When one impact of a neutral 15 eV He atom on bare W(100) (incident along the normal, on a line that passes 1.87 Å from W at the top and 1.94 Å from W at the top, slab at 0 K, depths below the host's highest atom, negative above it) is calculated with r²SCAN molecular dynamics (remark: one trajectory, not a mean), the depth z of the projectile 15.4 fs into the simulation is 0.41 Å, the depth z of the projectile 18.5 fs into the simulation is 0.02 Å, the depth z of the projectile 24.3 fs into the simulation is -1.20 Å, the depth z of the projectile 26.9 fs into the simulation is -1.81 Å, the depth z of the projectile 29.4 fs into the simulation is -2.43 Å and the depth z of the projectile 34.4 fs into the simulation is -3.66 Å.